First-principles data

formula  case  theory  remark  E_seg vs. substitutional solute in bulk Al3Sc (E_seg < 0: segregation favored) [eV]
P substituting for Al at the Σ5 (310)[001] symmetric tilt grain boundary in L12 Al3Sc  substituting on the most open Al site, one solute atom per 1.06 nm²  r2SCAN meta-GGA  not checked against measurements  -0.71